a-InGaO (In:Ga = 1:5), Ga atom (bonded to 4 O at 1.80 to 1.88 Å) (the higher in coupling of 2 such), defect-free, melt-quenched sample 4 | HSE06 on r2SCAN geometries (remark: such values missed their lab check; a learned potential made the glass) | ⁷¹Ga quadrupolar coupling constant C_Q: 25.7 MHz